| Formula | System | Method | Remark | Result |
|---|---|---|---|---|
| hydroxylated bixbyite In2O3(111), with 3.4 bridging OH per nm² | reaction OH* + phenol → OPh* + H2O (surface group's replacement), 1.78 nm² cell | rev-vdW-DF2//r2SCAN+rVV10 | not checked against measurements; no saddle was found; the barrier from the intact adsorbed state is unknown; the product isn't quite the equation's | overall barrier (largest rise from any state to a later one, desorption included) 1.01 eV |
| α-phase AlF₃(11-20) | ligand transfer F* + SiCl4 → Cl* + SiFCl3, which hands Cl to a top Al atom (originally bonded to 5 F), lateral cell area of 1.39 nm² | rev-vdW-DF2//r2SCAN+rVV10 | r2SCAN+rVV10 missed its lab check on barriers; a more strongly bound state lies off this path | overall barrier (largest rise from any state to a later one, desorption included) 0.39 eV |
| unpassivated β-Ga₂O₃ (010) surface | etch step (*F)(*O)2(*OH)GaF2 → the surface without it + GaF3(g) (GaF3 leaving; once the site has reacted with 3 HF), periodic slab with a lateral area of 1.37 nm² | rev-vdW-DF2//r2SCAN+rVV10 | not checked against measurements; it's only for a move to another site; other bonds change too; the saddle may be that of another motion; the surface is metastable, as it has a lower form | overall barrier (largest rise from any state to a later one, desorption included) 3.33 eV |
| fluorinated α-Al2O3(0001), with 10.2 F per nm² | ligand transfer F* + Al(CH3)3 → CH3* + AlF(CH3)2, which hands CH3 to a top Al atom (originally bonded to 2 O and 2 F; already with 1 CH3 in place of as many F), 1.37 nm² cell | RPBE//r2SCAN+rVV10 | r2SCAN+rVV10 missed its lab check on barriers; a higher saddle may lie on the way; a lower path may exist; a more strongly bound state lies off this path; the ligand ends on another atom; the saddle may be that of another motion; the starting surface has a lower form | overall barrier (largest rise from any state to a later one, desorption included) 1.18 eV |
| Ti(0001) with 0.8×10¹⁴ Br/cm² on its terrace | etch step *Ti + *Br → TiBr(g) (the Ti is an adatom, and takes Br from the terrace), lateral cell area of 1.19 nm² | rev-vdW-DF2//r2SCAN+rVV10 | not checked against measurements; its electronic state is in doubt; r2SCAN+rVV10's magnetism here may be an artefact; the open-shell product is less sure; the saddle may be that of another motion | overall barrier (largest rise from any state to a later one, desorption included) 4.95 eV |
| P migration (inward) at RuAl(100) (Al termination) | 1.4 P nm⁻², incorporation from the most stable surface site into the most stable subsurface site (2.15–4.3 Å deep) | rev-vdW-DF2 | not checked against measurements; the saddle leads to a state with a displaced host atom | overall barrier (without zero-point energy) 4.12 eV; zero-point correction to the barrier 0.02 eV |
| AlN(0001) with three F for every four top Al atoms | ligand transfer F* + Hacac → acac* + HF, which hands acac to a top Al atom (originally bonded to 3 N and 3 F), lateral cell area of 1.33 nm² | ωB97M-V//r2SCAN+rVV10 | r2SCAN+rVV10 missed its lab check on barriers; a bond has opened before the start, over an unknown barrier; other bonds change too; the barrier may be largely the molecule's release from another site; the polar slab has an unscreened field; the product has a lower form | overall barrier (largest rise from any state to a later one, desorption included) 1.82 eV |
| (110) ZnF₂ | ligand transfer F* + BBr3 → Br* + BFBr2, which hands Br to a top Zn atom (originally bonded to 5 F), lateral cell area of 1.65 nm² | HSE06-D3(BJ)//r2SCAN+rVV10 | r2SCAN+rVV10 missed its lab check on barriers; a higher saddle may lie on the way; a lower path may exist; a more strongly bound state lies off this path; the product has a lower form | overall barrier (largest rise from any state to a later one, desorption included) 0.89 eV |
| S migration toward the interior of CoAl at its Al/Co-terminated (110) facet | 1.5 S nm⁻², incorporation from the most stable surface site into the most stable subsurface site (2.15–4.3 Å deep) | BEEF-vdW on rescaled rev-vdW-DF2 geometries | not checked against measurements; the saddle leads to a state with a displaced host atom | overall barrier (without zero-point energy) 7.77 eV |
| inward diffusion of F at the Ru/Si-terminated CsCl-type RuSi(110) surface | 1.4 × 10¹⁴ F atoms/cm², migration from the most favorable site no deeper than 2.15 Å to the most favorable one 2.15–4.3 Å deep | r2SCAN+rVV10 on rescaled rev-vdW-DF2 geometries | not checked against measurements; the shallow and deep sites lie at nearly one depth; a host atom moved far off its site; metastable, as a structure with a displaced host atom lies lower | overall barrier (without zero-point energy) 0.05 eV |
| O out-diffusion at the stepped Ir(211) surface | 15.1 O/nm² adlayer (11 per cell), initial state: weakest-bound atom at its most stable site up to 2.15 Å deep, final state: at its most stable surface site, others adsorbed throughout | rev-vdW-DF2 | not checked against measurements | overall barrier (without zero-point energy) 2.36 eV; zero-point correction to the barrier -0.04 eV; rate prefactor (300 °C) 9.9e+12 s⁻¹ |
| α-cristobalite SiO2(101) with 4.9 single silanols per nm² | reaction O-Nb(OEt)4* + H2O → O-Nb(OH)(OEt)3* + EtOH (co-reactant's ligand exchange; following O-H* + Nb(OEt)5 → O-Nb(OEt)4* + EtOH; the grafted Nb is bonded to one O and one OH of the surface), 1.63 nm² cell | HSE06-D3(BJ)//r2SCAN+rVV10 with a ωB97M-V cluster correction | r2SCAN+rVV10 missed its lab check on barriers; the path ends above the lowest product, and the step's own rise may be far lower | overall barrier (largest rise from any state to a later one, desorption included) 1.36 eV |
| in-diffusion of N at Mo/Si-terminated tetragonal MoSi₂(110) | N overlayer of areal density 9.3 nm⁻² (5 atoms per cell), most weakly held atom penetrating from its optimal site on the surface to its optimal site no more than 2.15 Å beneath it, remainder left adsorbed | BEEF-vdW on rescaled rev-vdW-DF2 geometries | not checked against measurements; the layer reconstructs the surface, and other reconstructions may be lower; metastable, as a structure with another adatom moved lies lower; a whole plane shifted sideways, so it may depend on the slab's size | overall barrier (without zero-point energy) 1.14 eV |
| (0001) surface of β-Si₃N₄ covered with NH₂ (6.0 nm⁻²) and NH (6.0 nm⁻²) | reaction N-H* + TiCp(NMe2)3 → N-Ti(C5H5)(NMe2)2* + HNMe2 (first ligand exchange), periodic cell with a 1.50 nm² cross section | r2SCAN+rVV10 | this method missed its lab check on barriers; includes a rearrangement after desorption | overall barrier (largest rise from any state to a later one, desorption included) 1.52 eV |
| inward diffusion of N at the Co/Si-terminated CoSi(100) surface | 1.3 N atoms/nm², from its most stable site on the surface to that up to 2.15 Å deep | rev-vdW-DF2 | not checked against measurements | overall barrier (without zero-point energy) 2.12 eV; zero-point correction to the barrier -0.01 eV; rate prefactor (300 °C) 4.9e+12 s⁻¹ |
| hydroxylated HfO₂ (monoclinic) (001), 7.6 bridging OH/nm^2 | reaction O-Hf(C5H5)(NMe2)2* + H2O → O-Hf(C5H5)(NMe2)(OH)* + HNMe2 (co-reactant's ligand exchange; following O-H* + HfCp(NMe2)3 → O-Hf(C5H5)(NMe2)2* + HNMe2; the grafted Hf is bonded to two O and one OH of the surface), 1.06 nm² slab cell | r2SCAN+rVV10 | this method missed its lab check on barriers; a higher saddle may lie on the way; the barrier may be largely the molecule's release from another site; the path ends above the lowest product, and the step's own rise may be far lower | overall barrier (largest rise from any state to a later one, desorption included) 0.86 eV |